## tetragonal UWO₆ (P4, #75), (110) surface
HSE06, with the vacuum from r²SCAN results
HSE06-calculated ionization energy (IE): 9.69 eV
HSE06 electron affinity: 6.45 eV

## tetragonal Ba₂ZnN₂ (I4/mmm, #139), (110) surface
HSE06, with the vacuum from r²SCAN+rVV10 results
HSE06-calculated ionization energy (IE): 3.21 eV
HSE06 electron affinity: 1.97 eV

## trigonal TlSbO₃ (P3̄1c, #163), (0001) surface
HSE06, with the vacuum from r²SCAN+rVV10 results
HSE06-calculated ionization energy (IE): 5.40 eV
E_vac − E_CBM (HSE06, most stable face): 2.16 eV

## monoclinic Tl₂Cu₂SiO₄ (C2/c, #15), (100) surface
HSE06, with the vacuum from r²SCAN+rVV10 results
HSE06-calculated ionization energy (IE): 5.00 eV
E_vac − E_CBM (HSE06, most stable face): 2.23 eV